B on Ga's site next to Fe on Ga's site in wurtzite GaN (space group P63mc) (charge -1, spin 2, about C1 symmetry, nucleus: Ga with 4 N at 1.91 to 2.00 Å, 3.09 Å from the atom with the most spin) was studied in DD-PBE0 on HSE06 geometries (remark: the isotropic part lacks core polarization), where its ⁶⁹Ga isotropic hyperfine coupling equals 5.58 MHz and its Ga-69 dipolar hyperfine constant A_dip (A∥ = A_iso + 2A_dip) equals 0.60 MHz.